Calculated properties

Crystal; Symmetry; System; Functional; Result
ScB5N6; R32; -; PBE+D3(BJ); energy of formation -0.97 eV/atom
BeZn₃S₄; P3m1, trigonal; (11-20)-plane biaxial strain: +1%; PBEsol+D3; hole mass (harmonic mean over directions) 0.502 m_e